Calculated properties

Crystal, System, Theory, Remark, E(lowest product found) − E(separated reactants) for the same dissociation (product bonding may differ from the equation) [eV]
clean amorphous HfO2 surface, "etch step *HfBr + HBr(g) → *HfBr-Br + H (on 1 O) (HBr splitting its H-Br bond; once the site has reacted with 1 HBr), cell area 1.19 nm²", rev-vdW-DF2//r2SCAN+rVV10, not checked against measurements; one patch of a glass that a learned potential made; other bonds change too, -0.38
unpassivated InAs(110) surface, "etch step *InCl + Cl2(g) → *InCl-Cl + Cl (on 1 As), where Cl is shared with In (Cl2 splitting its Cl-Cl bond; once the site has reacted with 1 Cl2), cell area 1.57 nm²", ωB97M-V//r2SCAN+rVV10, not checked against measurements; other bonds change too, -2.63
bare cubic zinc-blende ZnS(110), "etch step *ZnCl + HCl(g) → *ZnCl-Cl + H (on 1 S) (HCl splitting its H-Cl bond; once the site has reacted with 1 HCl), cell area 1.22 nm²", ωB97M-V//r2SCAN+rVV10, not checked against measurements; other bonds change too, -0.47
unpassivated NiO(100) surface, "etch step SOCl2(g) → Cl (on 1 Ni) + SOCl (on 2 Ni and 1 O), with the surface's Ni-O parted (SOCl2 breaking its S-Cl bond), cell area 1.38 nm²", r2SCAN+rVV10, not checked against measurements; no Hubbard U; other bonds change too, -1.80